formula & system & method & remark & result \\
\hline
N dangling bond (backed by two Si) near the interface of Si3N4 on GaN(1-100) & 3.4 Å into the amorphous Si3N4 from interface 2, Fermi level at the VBM of GaN, against H2 molecules & HISS & one site in one model; not checked against measurements & formation energy relative to the H-passivated site (q = +1) 0.05 eV; formation energy relative to the H-passivated site (q = 0) 2.39 eV; formation energy relative to the H-passivated site (q = -1) 5.08 eV \\
an In dangling bond (backed by two P and one O) near the interface of HfO2 on In-terminated InP(001) & 1.0 Å into the InP from interface 2, the lower cation-terminated (001) face of InP against HfO2, Fermi level at the VBM of InP, against H2 molecules & HSE06 & one site in one model; the carrier is trapped on other atoms nearby; a charge may be bound only by the small cell; not checked against measurements & formation energy relative to the H-passivated site (q = 0) 0.13 eV \\